First-principles data

According to DFT-PBEsol, AgCu<sub>2</sub>AsSe<sub>4</sub> [P-42m] has a mean atomic volume of 20 Å3/atom.
According to DFT-PBEsol, Cr<sub>3</sub>IrN [Pm-3m] has a ΔE<sub>f</sub> of -0.4 eV per atom.
According to DFT (LDA), Ga<sub>3</sub>NAs<sub>2</sub> [I-4m2] ((001) biaxial strain, ε = +0.8%) has a mean atomic volume of 18 Å3/atom.
According to DFT-HSE06, Bi<sub>2</sub>Ta<sub>2</sub>O<sub>7</sub> [Fd-3m] has a calculated electronic band gap of 0.0 eV.
At the DFT (LDA) level, C<sub>6</sub>H<sub>6</sub>O<sub>7</sub> [P2<sub>1</sub>2<sub>1</sub>2<sub>1</sub>] (at 0.5 gigapascals) shows a harmonic mean of the directional hole effective masses of 7.227 mₑ.
At the DFT-r2SCAN level, LuPdAl [Pnma] (under uniaxial strain of +1.5% in the [001] direction) shows a unit-cell edge length a of 6.713 angstrom, a b-axis lattice constant of 4.342 angstrom, a c-axis lattice parameter of 7.786 angstrom, a crystal density of 9.025 g/cc, a mean nearest-neighbour distance of 2.658 angstrom and a shortest center-to-vertex distance in the Pd coordination polyhedron of 2.574 angstrom.
According to DFT (LDA), NaAlTe<sub>2</sub> [I-42d] has a ΔE<sub>f</sub> of -0.7 eV per atom.
At the DFT-PBEsol level, CaBi<sub>2</sub>TiO<sub>6</sub> [R3] (at 4 gigapascals) (remark: doubtful) shows a harmonic mean of the directional hole effective masses of 1.850 mₑ.